Formula; Space group; Theory; Result
rhombohedral CaGa3(BO3)4; No. 155; r2SCAN; "plasma frequency 0.60 eV; Fermi velocity vF (rms) 0.86 ×10⁵ m/s; interconnect figure of merit ρλ 132 ×10⁻¹⁶ Ω m²; minimum plasma frequency 0.34 eV; maximum Drude plasma frequency 0.69 eV; ρλ product along the best axis 100 ×10⁻¹⁶ Ω m²"
cubic KLi3Ni4F12; No. 204; r²SCAN+U; "minimum lithium–fluorine bond distance d_min 1.96 Å; minimum nickel–fluorine bond distance d_min 2.01 Å; minimum potassium–fluorine bond distance d_min 2.72 Å"